First-principles data

Os (P63/mmc, no. 194), substitutional Y (Y_{Os}) by r²SCAN → Bader charge of Y 1.51 e, magnetic moment of Y 0 μB, relaxation volume 8.8 Å³, shortest Y-Os distance 2.77 Å
ScAl (Pm-3m, no. 221), Sc-site Y (Y_{Sc}) by r²SCAN → Bader charge of Y 1.24 e, magnetic moment of Y 0 μB, relaxation volume 8.5 Å³, shortest Y-Al distance 3.01 Å, shortest Y-Sc distance 3.37 Å
α-Al2O3 (R-3c, no. 167), Y–Zr defect pair (Y_{Al}–Zr_{Al}), charge +1, atom: Y with 9 O at 2.05 to 2.99 Å, part of the defect by r²SCAN → Bader charge of Y (ground state) 2.17 e
one Y atom on free-standing monolayer 1T-TiS2 with one S vacancy in the upper face, where it lands from above by r²SCAN+rVV10 → Bader charge of Y 1.90 e, Hirshfeld moment of Y 0.07 μB, net spin moment 4.92 μB, shortest Y-S distance 2.46 Å, shortest Y-Ti distance 3.35 Å
IrO2 (P42/mnm), Y migration by the vacancy mechanism, on Ir's site, paired with a vacancy of Ir by r²SCAN (remark: a structure wasn't relaxed in its final electronic state) → Bader charge of Y (in the lowest state) 2.25 e, magnetic moment of Y (in the lowest state) 0.02 μB, relaxation volume (in the lowest state) 3.0 Å³, shortest Y-O distance (in the lowest state) 2.11 Å